First-principles data

Crystal; Symmetry; System; observed; Functional; Remark; Result
Ni6PtPd3; Pm; Pm ordering, 18% unlike pairs; -; DFT (r2SCAN); -; V/N 13 Å³/atom
Hg2MgS3; Cc; -; -; PET-OMat-S (machine-learned potential); -; "transverse elastic wave velocity in the polycrystal 1.771 km s⁻¹; Debye temperature ΘD from the average sound velocity 201.1 K"
Al3InNAs3; Pmm2; -; -; MACE-MPA-0 (machine-learned potential); -; K0 84 GPa
MoPt3Se8; C2/m; -; -; BEEF-vdW; -; computed bandgap 0.0 eV
RbBrCl2; R-3m; -; -; DFT (LDA); -; K0 21 GPa
La2Fe17; R-3m; -2% biaxial strain in the (0001) plane; -; hybrid DFT (HSE06); -; computed bandgap 0.0 eV
C9H9NO2; P-1; -; -; DD-RSH-CAM; -; computed minimum direct energy gap 5.677 eV
Cs2GeCl3Br; I4mm; -; -; rSCAN; -; computed bandgap 1.8 eV
Sc2Ba2O5; P4/mmm; -; -; TASK; doubtful; hole effective mass (harmonic mean over directions) 1.196 m0
ZnPtCoO4; Imma; -; -; PET-OMat-S (machine-learned potential); -; "GH 49.97 GPa; modulus of elasticity (Hill average) 133.4 GPa; Poisson's ratio (Voigt–Reuss–Hill average) 0.335; longitudinal acoustic velocity (polycrystalline average) 5.048 km s⁻¹; transverse elastic wave velocity in the polycrystal 2.517 km s⁻¹; Debye temperature ΘD from the average sound velocity 372.2 K"
AlV2; Cmcm; -; -; DFT (PBEsol); -; V/N 14 Å³/atom
SnIn2PbO6; R-3; -; -; DFT (LDA); doubtful; hole effective mass (harmonic mean over directions) 1.609 m0
Ti3MoRu3Co; P4mm; -; -; DFT (PBEsol); -; "transverse elastic wave velocity in the polycrystal 3.190 km s⁻¹; Debye temperature ΘD from the average sound velocity 443.1 K"
CoWSi; F-43m; -; -; DFT (PBEsol); -; lowest Γ-point phonon frequency excluding acoustic modes (imaginary reported as negative) 251.3 1/cm
W2TiHfSi4; Pmmm; -; -; r²SCAN+SOC; -; formation energy -0.1 eV per atom
La2SrBaN2O2; R3m; R3m ordering, 20% unlike pairs; -; BEEF-vdW; doubtful: it includes the strain energy of another functional's geometry; total energy minus that of the R3m configuration in which 40% of pairs are unlike 0.489 meV/atom
Fe2Nb; Fd-3m; -; -; DFT (r2SCAN); -; "single-crystal elastic constant C44 98.63 GPa; maximum site-projected spin moment 2.444 μ_B; Poisson's ratio (Voigt–Reuss–Hill average) 0.290; longitudinal acoustic velocity (polycrystalline average) 5.992 km s⁻¹; transverse elastic wave velocity in the polycrystal 3.261 km s⁻¹; Debye temperature ΘD from the average sound velocity 453.6 K"
InCoRe; I4mm; -; -; DFT (r2SCAN); -; formation energy 0.3 eV per atom
Ni3Ru4Rh; P2/m; -; -; MACE-MPA-0 (machine-learned potential); -; "GH 131.8 GPa; modulus of elasticity (Hill average) 337.3 GPa; Poisson's ratio (Voigt–Reuss–Hill average) 0.280; longitudinal acoustic velocity (polycrystalline average) 6.290 km s⁻¹; transverse elastic wave velocity in the polycrystal 3.480 km s⁻¹; Debye temperature ΘD from the average sound velocity 490.5 K"
Tl2GeSe3; P-1; -; band gap = 1.7 eV (triclinic); hybrid DFT (HSE06); -; computed minimum direct energy gap 1.660 eV
C4H7BrINTe2; Cc; uniaxially strained by +2% along [001]; -; hybrid DFT (HSE06); -; computed bandgap 2.8 eV
ordered MgSb0.5P1.5; Cmc2_1; -; -; DFT (r2SCAN); -; K0 58 GPa
IrVSi; P-62m; -; -; DFT (r2SCAN); -; computed bandgap 0.0 eV
C3H3BrN2O3; P21/m; +0.5% biaxial strain in the (001) plane; -; rVV10; -; effective mass of electrons 4.27 m0
AlFeMn6O2; Fm-3m; -; -; RPA@PBEsol; doubtful: it includes the strain energy of another functional's geometry; formation energy -0.4 eV per atom
PdK2H6; Fm-3m; -; -; hybrid DFT (HSE06); -; "Poisson's ratio (Voigt–Reuss–Hill average) 0.261; longitudinal acoustic velocity (polycrystalline average) 3.501 km s⁻¹; transverse elastic wave velocity in the polycrystal 1.992 km s⁻¹; Debye temperature ΘD from the average sound velocity 265.7 K"
Cd4STe3; R3m; -; -; DFT (r2SCAN); -; "theoretical density 5.495 g/cm^3; mean distance to the closest neighbouring atom 2.727 Å; a-axis length 4.519 Å; c lattice constant 44.31 Å; average of the 4 shortest interatomic distances from the Cd site 2.772 Å"
BaAs; P6_3/mmc; -; -; DFT (PBEsol); -; formation energy -1.0 eV per atom
Hg2Ge2Sb3P; C2; -; -; DFT (PBEsol); -; formation energy 0.1 eV per atom
ordered Sc0.25Al0.75N; Amm2; Amm2 ordered phase; -; AM05; -; computed bandgap 2.7 eV
Sn2AgCuPd4; P4/nmm; under an applied pressure of 8 GPa; -; DFT (r2SCAN); -; "a-axis length 4.381 Å; c lattice constant 12.82 Å; theoretical density 11.27 g/cm^3; mean distance to the closest neighbouring atom 2.697 Å; shortest bond length from Pd to its first coordination sphere 2.661 Å; longest Pd–neighbour distance in the first coordination sphere 3.347 Å"
beta-Nb2C; P-31m; -; -; DFT (PBEsol); -; V/N 14 Å³/atom